CCSD(T)//ωB97X-D3(BJ) gives the gas-phase dissociative ionization e⁻ + MnCl(CO) → MnCl⁺ + CO + 2 e⁻ (remark: not checked against measurements; spin-contaminated) a reaction threshold energy from thermochemistry at 0 K of 8.27 eV.

r²SCAN-D4//ωB97X-D3(BJ) gives the gas-phase dissociative ionization e⁻ + SiMe2Et → SiMeEt⁺ + CH3 + 2 e⁻ (remark: not checked against measurements) a reaction threshold energy from thermochemistry at 0 K of 10.15 eV.

B2GP-PLYP-D3(BJ)//ωB97X-D3(BJ) gives electron-impact dissociative attachment of NbF₄Cl gas forming NbF₄ and Cl⁻ (remark: not checked against measurements) a reaction threshold energy from thermochemistry at 0 K of 0.13 eV.

B2GP-PLYP-D3(BJ)//ωB97X-D3(BJ) predicts that electron-impact dissociative attachment of BiBr₂ gas forming BiBr and Br⁻ (remark: not checked against measurements) has a reaction threshold energy from thermochemistry at 0 K of -0.96 eV.

PBE0-D3(BJ)//ωB97X-D3(BJ) predicts that dissociative ionization of gaseous OsOCl₃ into OsCl₃ + O⁺ + 2 e⁻ by electron impact (remark: not checked against measurements) has a reaction threshold energy from thermochemistry at 0 K of 18.88 eV.

PBE0-D3(BJ)//ωB97X-D3(BJ) gives the gas-phase dissociative electron attachment e⁻ + YH(OMe)2 → Y(OMe)2 + H⁻ (remark: not checked against measurements) a reaction threshold energy from thermochemistry at 0 K of 2.17 eV.

CCSD(T)//ωB97X-D3(BJ) predicts that the gas-phase ion-pair formation e⁻ + As(iPr)Cl2 → AsCl2⁻ + iPr⁺ + e⁻ (remark: not checked against measurements; a ground state's spin is unsure) has a reaction threshold energy from thermochemistry at 0 K of 8.19 eV.

B2GP-PLYP-D3(BJ)//ωB97X-D3(BJ) gives gas-phase dissociative attachment (e + Co(CO)(NO) → NO⁻ + Co(CO)) (remark: not checked against measurements) a reaction threshold energy from thermochemistry at 0 K of 1.86 eV.

ωB97M-V//ωB97X-D3(BJ) predicts that the gas-phase electron-impact dissociative ionization e + PO₂Cl → POCl⁺ + O + 2e (remark: not checked against measurements) has a reaction threshold energy from thermochemistry at 0 K of 15.82 eV.

r²SCAN-D4//ωB97X-D3(BJ) gives the electron-induced dipolar dissociation of gaseous PCl₂(NCO) into Cl⁻ and PCl(NCO)⁺ (remark: not checked against measurements) a reaction threshold energy from thermochemistry at 0 K of 7.97 eV.

ωB97M-V//ωB97X-D3(BJ) predicts that the electron-induced dipolar dissociation of gaseous SeHCl into H⁻ and SeCl⁺ (remark: not checked against measurements) has a reaction threshold energy from thermochemistry at 0 K of 11.54 eV.

r²SCAN-D4//ωB97X-D3(BJ) gives the gas-phase ion-pair formation e⁻ + SiMe(NH2)2 → SiMe(NH2)⁺ + NH2⁻ + e⁻ (remark: not checked against measurements) a reaction threshold energy from thermochemistry at 0 K of 10.03 eV.